## CaH4O2Br2 [C2/m]
PBEsol results
remark: without LO-TO splitting
ω_max(Γ): 3415 1/cm